First-principles data

(100) tetragonal Ti6C2N surface (P4_2/mnm), 7.4 Å thick; r²SCAN; mean distance to the nearest neighbour 2.060 Å; distance between the film's outermost nuclei 6.461 Å; shortest distance between two atoms 1.969 Å
HfPdAgIn (F-43m), (110) surface, 11.6 Å film; r²SCAN; mean distance to the nearest neighbour 2.751 Å; distance between the film's outermost nuclei 10.47 Å; shortest distance between two atoms 2.617 Å